Computed values

DFT (r2SCAN) gives a slab cut parallel to the (110) plane of calcium zinc germanide (Ca5Zn4Ge) (roughly 10 angstroms thick, using the ordered phase's crystallographic axes, outermost calcium atoms replaced by strontium) an average DOS within approximately ±0.2 eV of the Fermi level of 0.732 states/eV per atom.
hybrid DFT (HSE06) predicts that ordered Ga0.2Al0.8As(1 0 0) (space group I-4m2) (6.0 Å thick film) has an E_vac − E_CBM of 4.84 eV.
HISS gives a sheet of TeSe2 (space group R-3m) (1 layer) an E_vac − E_CBM of 4.98 eV.
DFT-PBEsol predicts that the neutral point defect V_{N} (next to 2 Hf, 2 Ti and 2 Zr) in hafnium zirconium titanium nitride (Hf3ZrTi2N6) (space group P1) (supercell size: 36 atoms, reference: pure elements) has a ΔEf of 3.22 eV.